Calculated properties

Crystal	Symmetry	System	Method	Remark	Result
ScHf2Fe9	R-3m	v_Fe[0] center (site 1 of 3), 36 atoms per supercell	r2SCAN+rVV10	-	DOS near EF (about ±0.4 eV) 0.598 states/eV per atom; spin polarization P close to the Fermi level -35.25 %; net spin magnetic moment per cell 52.86 Bohr magnetons; maximum spin magnetic moment on a single atom 2.753 Bohr magnetons
LaIrSiN	P4/nmm	P_N center, 1/8 substitution	HSE12s+SOC	-	DOS near EF (about ±0.4 eV) 0.219 states/eV per atom
Y6AsBi5	C2/m	-	PBEsol	-	DOS near EF (about ±0.4 eV) 0.185 states/eV per atom
L12 Ag3In	-	Ni_Ag center, dopant: Ni, 8.33%	PBEsol	-	DOS near EF (about ±0.4 eV) 0.345 states/eV per atom
Pt2PdZn4	I4/mmm	Ag_Zn center, 1/16 substitution	PBEsol	-	DOS near EF (about ±0.4 eV) 0.285 states/eV per atom
Co3GaC	Pm-3m	-	HSEsol	-	DOS near EF (about ±0.4 eV) 0.335 states/eV per atom
Hf3TiSe4Te4	P3m1	v_Te[0] center (site 1 of 4), 36 atoms per supercell	optB88-vdW	-	DOS near EF (about ±0.4 eV) 0.372 states/eV per atom
BaNiGa2	Cmcm	Fe_Ni center, 1/8 substitution	PBEsol	-	DOS near EF (about ±0.4 eV) 0.618 states/eV per atom; spin polarization P close to the Fermi level -5.43 %; maximum spin magnetic moment on a single atom 1.794 Bohr magnetons
ZrCoPt2	I4/mmm	v_Zr[0] center, 36 atoms per supercell	r²SCAN	-	DOS near EF (about ±0.4 eV) 0.506 states/eV per atom; spin polarization P close to the Fermi level -28.39 %; net spin magnetic moment per cell 16.43 Bohr magnetons; maximum spin magnetic moment on a single atom 2.068 Bohr magnetons
Cu3Al	Immm	-	vdW-DF3-opt2	-	DOS near EF (about ±0.4 eV) 0.267 states/eV per atom
TiPt3Se8	P-3m1	-	r2SCAN+SOC	-	DOS near EF (about ±0.4 eV) 0.229 states/eV per atom
LaIr4B4	P42/n	H_i[0] center, 36 atoms per supercell	r2SCAN+SOC	-	DOS near EF (about ±0.4 eV) 0.292 states/eV per atom
HfPd9Sn2	P4/mmm	Bi substituting for Sn, 1 in 4	mBEEF	-	DOS near EF (about ±0.4 eV) 0.263 states/eV per atom
La4PtSeS2	P2/m	Te substituting for Se, 1 in 4	r2SCAN+SOC	-	DOS near EF (about ±0.4 eV) 0.644 states/eV per atom
Ca2Mg3La	P4/mmm	-	OFR2	-	DOS near EF (about ±0.4 eV) 0.954 states/eV per atom
ThBi	Imma	Sb_Bi center (next to 4 Bi and 8 Th), 1/16 substitution	PBEsol	-	DOS near EF (about ±0.4 eV) 0.986 states/eV per atom
Zr2AuAl3	R-3m	v_Au[0] center, 48 atoms per supercell	PBEsol	-	DOS near EF (about ±0.4 eV) 0.776 states/eV per atom
orthorhombic SrCuO2	-	-	r²SCAN	-	DOS near EF (about ±0.4 eV) 0.174 states/eV per atom
Ag2ZnAsS4	I-4	Si_As center, 1/4 substitution	HSE12	doubtful: the cells may differ in a second way, such as a distortion that only some of them made, so their differences needn't come from the stated change	DOS near EF (about ±0.4 eV) 0.130 states/eV per atom
TaMo2RuGe8	Pm	neutral B interstitial, 24-atom cell	HISS	-	DOS near EF (about ±0.4 eV) 0.191 states/eV per atom
Be4Sn4P4Bi3Sb	P1	-	PBEsol	-	DOS near EF (about ±0.4 eV) 0.079 states/eV per atom; energy of mixing ΔE_mix (reference states: BeSnPBi and BeSnPSb, both in space group Cc) 1.088 meV atom⁻¹
Ta5Cr	Cmmm	v_Ta[0] center (site 1 of 3), 24 atoms per supercell	r2SCAN+rVV10	-	DOS near EF (about ±0.4 eV) 1.155 states/eV per atom
La6CoZn2	P-62m	Cd_Zn center, 1/6 substitution	WC	-	DOS near EF (about ±0.4 eV) 1.220 states/eV per atom
TaNb4Ti2C7	R-3m	N_C center (next to 6 Ti), dopant: N, 14.3%	r²SCAN	-	DOS near EF (about ±0.4 eV) 0.341 states/eV per atom
TiIrAl5	P4/mmm	-	BLYP	-	DOS near EF (about ±0.4 eV) 0.435 states/eV per atom
Ca2Ru2O7	I41/amd	Zn_Ru center, 1/8 substitution	r2SCAN+rVV10	-	DOS near EF (about ±0.4 eV) 0.678 states/eV per atom
D011 NiAl3	-	Ga_Ni center, 1/8 substitution	HSE06	-	DOS near EF (about ±0.4 eV) 0.213 states/eV per atom
Mg2Pd2Ag9Au3	Amm2	-	r²SCAN	-	DOS near EF (about ±0.4 eV) 0.313 states/eV per atom; energy of mixing ΔE_mix (reference states: MgPdAu6 and MgPdAg6, both in space group I4/mmm) -5.867 meV atom⁻¹
AuCu4Ag2In2	C2/m	-	LDA	-	DOS near EF (about ±0.4 eV) 0.270 states/eV per atom
permingeatite (Cu3SbSe4)	-	-	optB88-vdW	-	DOS near EF (about ±0.4 eV) 0.385 states/eV per atom
FeIr6Ga5	C2/m	-	PBEsol	-	DOS near EF (about ±0.4 eV) 0.624 states/eV per atom; spin polarization P close to the Fermi level -43.67 %; maximum spin magnetic moment on a single atom 3.122 Bohr magnetons
Y6In2CO	Fm-3m	S_O center, 1/4 substitution	vdW-DF3-opt1	-	DOS near EF (about ±0.4 eV) 0.419 states/eV per atom